DFT results

When trigonal HfS6SnZr [P3m1] is calculated with PET-OMat-S+D3(BJ) (machine-learned potential), the K0 is 41 GPa.